L12 Pt3Zn (space group Pm-3m)
functional: DFT (PBEsol)
Voigt-Reuss-Hill Poisson ratio ν_VRH: 0.350
longitudinal sound speed in the polycrystalline material: 4.390 km s⁻¹
v_t (polycrystal): 2.111 km s⁻¹
Debye temperature from elastic wave velocities: 289.4 K